Computed values

We ran r²SCAN on tetragonal TaVPd (P4mm) and found that its atomic volume is 15.5 Å^3/atom. We ran vdW-DF2 on BaTiAs2 (P63/mmc) and found that its atomic volume is 27.1 Å^3/atom. We ran r2SCAN+D3(BJ) on trigonal ZnBi₂S₄ (P-3m1) and found that its atomic volume is 26.1 Å^3/atom. We ran SevenNet-l3i5 (machine-learned potential) on Cs2La2SSe3 (P3m1) and found that its atomic volume is 36.0 Å^3/atom.